{"compound": "In2NiMg2", "space_group": "I41/amd", "method": "DFT (r2SCAN)", "Ni-3d N(E_F) per eV per Ni atom": 0.50, "In-5s N(E_F) per eV per In atom": 0.099, "In-5p N(E_F) per eV per In atom": 0.56}
{"compound": "RhSrO3", "space_group": "Cmcm", "method": "DFT (r2SCAN)", "reflectivity for light of wavelength 450 nm [%]": 30, "reflectivity for light of wavelength 550 nm [%]": 27, "reflectivity for light of wavelength 633 nm [%]": 27, "reflectivity for light of wavelength 650 nm [%]": 27}